DFT results

- CoPtSi4 (P4/mmm): r2SCAN-L (remark: doubtful: the cell and its end members may not have kept one structure) mixing energy relative to CoSi2 and PtSi2 in the Fm-3m structure -16.49 meV per atom